Calculated properties

Crystal & Space group & Theory & Volume [A^3/atom] \\
\hline
Cs3Au2I7 & I4/mmm & r2SCAN+rVV10 & 41.1 \\